DFT results

According to r²SCAN+rVV10+SOC, Ba2Ag4InPb3 (#115) has a density of states within about 0.2 eV of the Fermi energy of 0.479 states/eV per atom.